## Ga3AsSb2 (space group Imm2), +5.4% shear strain between [010] and [001]
r2SCAN results
average nearest-neighbor distance ⟨d_NN⟩: 2.520 Å
min. Ga–1NN distance: 2.437 Å
largest Ga–ligand distance in the first coordination shell: 2.687 Å

## LaLuO3 (space group P21/m), +2% biaxial strain in the (001) plane, other dimensions held
PBEsol results
average nearest-neighbor distance ⟨d_NN⟩: 2.232 Å
min. O–1NN distance: 2.170 Å
largest O–ligand distance in the first coordination shell: 2.467 Å

## quartz-type germanium(IV) oxide, +3% biaxial strain in the (0001) plane, other dimensions held
PBEsol results
average nearest-neighbor distance ⟨d_NN⟩: 1.755 Å
min. O–1NN distance: 1.755 Å
largest O–ligand distance in the first coordination shell: 1.759 Å

## Li2HfO3 (space group C2/m), +3% biaxial strain in the (001) plane, other dimensions held
LDA results
average nearest-neighbor distance ⟨d_NN⟩: 2.010 Å
min. O–1NN distance: 1.966 Å
largest O–ligand distance in the first coordination shell: 2.181 Å

## zirconium titanium nitride (Zr2TiN3) (space group P2_1/m), +2% biaxial strain in the (010) plane, other dimensions held
PBEsol results
average nearest-neighbor distance ⟨d_NN⟩: 2.216 Å
min. Ti–1NN distance: 2.169 Å
largest Ti–ligand distance in the first coordination shell: 2.274 Å

## Al4TeSe2S, two-dimensional crystal, +6% biaxial strain in its plane
LDA results
average nearest-neighbor distance ⟨d_NN⟩: 2.472 Å
thickness between the outermost atoms: 4.891 Å
min. Te–1NN distance: 2.670 Å
largest Te–ligand distance in the first coordination shell: 2.708 Å

## gallium aluminum indium oxide (GaAl2InO6) (space group R3), +2.25% shear strain between [1-100] and [0001]
r2SCAN results
average nearest-neighbor distance ⟨d_NN⟩: 1.917 Å
min. Al–1NN distance: 1.874 Å
largest Al–ligand distance in the first coordination shell: 2.029 Å

## potassium tantalum niobium oxide (K2TaNbO6) (space group P4/mmm), +1.5% shear strain between [110] and [001]
PBEsol results
average nearest-neighbor distance ⟨d_NN⟩: 2.154 Å
min. Nb–1NN distance: 1.992 Å
largest Nb–ligand distance in the first coordination shell: 1.993 Å

## magnesium silver phosphide (MgAgP) (space group Pnma), +3% biaxial strain in the (001) plane, other dimensions held
PBE results
average nearest-neighbor distance ⟨d_NN⟩: 2.603 Å
min. P–1NN distance: 2.576 Å
largest P–ligand distance in the first coordination shell: 3.109 Å

## rhenium aluminum boride (Re2AlB2) (space group Cmmm), on the lattice of Mn2AlB2
PBEsol results
average nearest-neighbor distance ⟨d_NN⟩: 2.011 Å
mean bond length between the Re site and its 6 nearest neighbours: 2.185 Å

## stannite-type ZnCu2GeTe4, +2.4% biaxial strain in the (001) plane, other dimensions held
LDA results
average nearest-neighbor distance ⟨d_NN⟩: 2.565 Å
min. Cu–1NN distance: 2.533 Å
largest Cu–ligand distance in the first coordination shell: 2.533 Å

## GeSi3C4 (space group Cm), +2% biaxial strain in the (001) plane, other dimensions held
PBE results
average nearest-neighbor distance ⟨d_NN⟩: 1.821 Å
min. C–1NN distance: 1.526 Å
largest C–ligand distance in the first coordination shell: 1.962 Å